CsCl-type Mg₀.₅Hg₀.₅ was studied in r²SCAN, where its formation energy equals -0.23 eV per atom. In experiments on it, the formation enthalpy is -56.3 kJ/mol for MgHg (298 K, Knudsen effusion mass spectrometry).
Y3Mg3RhPdCu in P-6 was studied in r²SCAN, where its plasma frequency equals 3.18 eV, its rms Fermi velocity equals 3.13 ×10⁵ m/s, its resistivity times mean free path equals 18.9 ×10⁻¹⁶ Ω m², its lowest plasma frequency equals 2.58 eV, its highest plasma frequency equals 4.13 eV and its resistivity times mean free path along best axis equals 10.9 ×10⁻¹⁶ Ω m².
Within r²SCAN, triclinic RhZr₆N in P1̄ is found to have an absorption of a small sphere in water (400 to 700 nm) of 14 μm²/μm³ and an absorption of a small sphere in water (700 to 1350 nm) of 4.6 μm²/μm³.
Within r²SCAN, cubic InMgSr₂ in Fm3̄m is found to have a volume of 34.5 Å³ per atom.
La2NiCu3Sn4 in P-4m2 was studied in r²SCAN, where its plasma frequency equals 4.12 eV, its rms Fermi velocity equals 5.39 ×10⁵ m/s, its resistivity times mean free path equals 16.5 ×10⁻¹⁶ Ω m², its lowest plasma frequency equals 3.11 eV, its highest plasma frequency equals 4.54 eV and its resistivity times mean free path along best axis equals 13.7 ×10⁻¹⁶ Ω m².
monoclinic CuRhS₂O₈ in C2/m was studied in r²SCAN, where its shear modulus equals 26.2 GPa, its Young's modulus equals 69.2 GPa, its Poisson ratio equals 0.32, its density equals 4.31 g/cm³, its hydrostatic bulk modulus equals 51.2 GPa and its universal anisotropy index equals 4.3.
Within r²SCAN, tetragonal AlFe₂Ge in P4/mmm is found to have a width of hyperbolic range of 0.00 eV and a mean interband ε2 from 800 to 2500 nm of 23.
rhombohedral WRb₃O₃F₃ in R3 was studied in r²SCAN, where its electron density of states mass equals 3.4 m_e, its effective density of conduction states at 300 K equals 1.6e+20 per cm³, its distance to the next conduction band equals 0.32 eV, its hole density of states mass equals 34 m_e, its effective density of valence states at 300 K equals 4.9e+21 per cm³ and its distance to the next valence band equals 0.18 eV.